Computed values

Task: estimate the r2SCAN result for YScZrPbB3N (space group P-6m2).
Answer: formation energy -1.04 eV/atom

Task: estimate the r2SCAN result for Ca2MgRe3 (space group P63/mmc).
Answer: formation energy 0.23 eV/atom

Q: What does HSE06 give for Ba6Ca2HgSe3O18 (space group Immm)?
A: The formation energy is -1.97 eV/atom.

Q: What does r2SCAN give for GdHf6NbO16 (space group P1)?
A: The formation energy is -3.65 eV/atom.

Q: What does r2SCAN+rVV10 give for TaNi2TeSe (space group Pnma)?
A: The formation energy is -0.51 eV/atom.

Q: What does r2SCAN+D4 give for AlIrTe4 (space group P2/m)?
A: The formation energy is -0.33 eV/atom.

Q: What does r2SCAN give for VRh4Zn3 (space group Im-3m)?
A: The formation energy is -0.48 eV/atom.

Task: estimate the r2SCAN result for LaBiO3 (space group R3c).
Answer: formation energy -2.45 eV/atom

Q: What does r2SCAN+rVV10 give for BaSnO (space group P4/nmm)?
A: The formation energy is -1.71 eV/atom.

Q: What does vdW-DF3-opt2 give for W3Se2S4 (space group Cm)?
A: The formation energy is -0.79 eV/atom.

Task: estimate the r2SCAN result for Ca2Ag3AuZr2O8 (space group P2).
Answer: formation energy -2.29 eV/atom

Q: What does r2SCAN+U+rVV10 give for La2NiO4 (space group Cmce)?
A: The formation energy is -3.04 eV/atom.

Task: estimate the r2SCAN+U result for Y11AlW12O48 (space group Cm).
Answer: formation energy -2.88 eV/atom

Experiment gives RbClO4 (Pnma) a formation enthalpy of -437.19 kJ/mol (298 K).
Task: estimate the r2SCAN+rVV10 result for RbClO4 (space group P63mc).
Answer: formation energy -0.71 eV/atom

Q: What does r2SCANh give for Sr16Bi8Sc6InIrO48 (space group P-1)?
A: The formation energy is -2.50 eV/atom.

Task: estimate the LDA result for Ga7Ge9Te8 (space group R3m).
Answer: formation energy -0.15 eV/atom